orthorhombic intermetallic SrMg4 (space group Fmmm); HSE12s; near-Fermi-level density of states (DOS, window half-width ≈ 0.4 eV): 0.569 states/eV per atom